Calculated properties

r2SCAN+rVV10 shifted to the HSE06 gap predicts that C4H8AgNO3S2 (P2_1/c) has a n_b(589 nm) of 1.77, an index of refraction at 589 nm for light polarized 11° from the c-axis of 1.84 and a refractive index at 589 nm in a direction 12° from the a axis of 1.90.
r2SCAN+U shifted to the HSE06 gap gives La2MnCrO6 (P-1) a n(589 nm) at 42° from the b axis of 2.20, an index of refraction at 589 nm for light polarized 22° from the c-axis of 2.28 and a refractive index at 589 nm in a direction 39° from the a axis of 2.29.
r2SCAN+U shifted to the HSE06 gap gives Co2PaO4 (Imma) a refractive index n along [100] at λ = 589 nm of 2.64, a n_b(589 nm) of 2.08 and a refractive index for 589 nm light polarised parallel to the c-axis of 2.65.
r2SCAN+rVV10 shifted to the HSE06 gap gives Cs2La2PaS6 (C2/m) an index of refraction at 589 nm for light polarized perpendicular to the ab-plane of 2.07, a refractive index n along [100] at λ = 589 nm of 2.55 and a n_b(589 nm) of 2.62.
r2SCAN+rVV10 shifted to the HSE06 gap predicts that Cs2LiScBi2 (Ibam) has a refractive index n along [100] at λ = 589 nm of 3.42, a n_b(589 nm) of 3.16 and a refractive index for 589 nm light polarised parallel to the c-axis of 3.47.
r2SCAN shifted to the HSE06 gap gives LaHfNbO6 (P-31c) an ordinary refractive index at 589 nm of 2.11 and a refractive index for 589 nm light polarised parallel to the c-axis of 2.02.
r2SCAN shifted to the HSE06 gap predicts that Mg2NCl (R-3m) has an ordinary refractive index at 589 nm of 2.02 and a refractive index for 589 nm light polarised parallel to the c-axis of 2.14.
r2SCAN shifted to the HSE06 gap predicts that Pr2O2(CO3) (Cmcm) has a refractive index n along [100] at λ = 589 nm of 1.83, a n_b(589 nm) of 1.92 and a refractive index for 589 nm light polarised parallel to the c-axis of 1.90.
r2SCAN shifted to the HSE06 gap + SOC predicts that Pa(SO4)2I (P-3m1) has an ordinary refractive index at 589 nm of 1.92 and a refractive index for 589 nm light polarised parallel to the c-axis of 2.04.
r2SCAN shifted to the HSE06 gap predicts that KP3O8 (P-3) has an ordinary refractive index at 589 nm of 1.59 and a refractive index for 589 nm light polarised parallel to the c-axis of 1.62.
r2SCAN+U shifted to the HSE06 gap gives Ba3MgU2O9 (P-3m1) an ordinary refractive index at 589 nm of 2.05 and a refractive index for 589 nm light polarised parallel to the c-axis of 2.06.
r2SCAN shifted to the HSE06 gap gives Li2PHSe4 (Pmn2_1) a refractive index n along [100] at λ = 589 nm of 2.30, a n_b(589 nm) of 2.30 and a refractive index for 589 nm light polarised parallel to the c-axis of 2.31.
r2SCAN shifted to the HSE06 gap gives Na5V2N5 (C2/m) a refractive index n along [100] at λ = 589 nm of 2.38, a n_b(589 nm) of 2.73 and an index of refraction at 589 nm for light polarized perpendicular to the ab-plane of 2.85.
r2SCAN shifted to the HSE06 gap gives EuSbO4 (P21/c) a principal refractive index at 589 nm (axis close to the bc-plane normal) of 1.92, an index of refraction at 589 nm for light polarized 4° from the c-axis of 1.99 and a n_b(589 nm) of 2.00.
r2SCAN+rVV10 shifted to the HSE06 gap predicts that Rb2ScNpSe4 (P2/m) has a refractive index n for 589 nm light polarised almost normal to the a–b plane of 2.34, a refractive index at 589 nm in a direction 5° from the a axis of 3.31 and a n_b(589 nm) of 3.55.
r2SCAN+rVV10 shifted to the HSE06 gap gives K2Ge3Br8 (C2/m) a refractive index at 589 nm in a direction 8° from the a axis of 2.15, a n_b(589 nm) of 2.20 and a refractive index n for 589 nm light polarised almost normal to the a–b plane of 2.21.
r2SCAN+rVV10 shifted to the HSE06 gap predicts that Ba2MnSe3 (Cmcm) has a refractive index n along [100] at λ = 589 nm of 2.46, a n_b(589 nm) of 2.36 and a refractive index for 589 nm light polarised parallel to the c-axis of 2.42.
r2SCAN shifted to the HSE06 gap predicts that RbAl2F7 (P2/m) has an index of refraction at 589 nm for light polarized 45° from the c-axis of 1.36, a n_b(589 nm) of 1.37 and a refractive index at 589 nm in a direction 33° from the a axis of 1.37.
r2SCAN shifted to the HSE06 gap predicts that LiCdPaS4 (Imma) has a refractive index n along [100] at λ = 589 nm of 2.43, a n_b(589 nm) of 2.66 and a refractive index for 589 nm light polarised parallel to the c-axis of 2.63.
r2SCAN+rVV10 shifted to the HSE06 gap gives Rb2SmHoTe4 (P2/m) an index of refraction at 589 nm for light polarized perpendicular to the ab-plane of 2.59, a refractive index n along [100] at λ = 589 nm of 2.90 and a n_b(589 nm) of 2.90.
r2SCAN+U+rVV10 shifted to the HSE06 gap gives KPbVBr6 (P-31c) an ordinary refractive index at 589 nm of 2.22 and a refractive index for 589 nm light polarised parallel to the c-axis of 1.99.
r2SCAN shifted to the HSE06 gap predicts that CaCu2S2 (I4_1/amd) has an ordinary refractive index at 589 nm of 2.63 and a refractive index for 589 nm light polarised parallel to the c-axis of 2.57.
r2SCAN+rVV10 shifted to the HSE06 gap gives KNa2P (Pmmn) a refractive index n along [100] at λ = 589 nm of 2.66, a n_b(589 nm) of 2.87 and a refractive index for 589 nm light polarised parallel to the c-axis of 3.07.
r2SCAN+rVV10 shifted to the HSE06 gap gives Rb3OF (C2/c) a n_b(589 nm) of 1.76, an index of refraction at 589 nm for light polarized 15° from the c-axis of 1.90 and a refractive index at 589 nm in a direction 23° from the a axis of 2.06.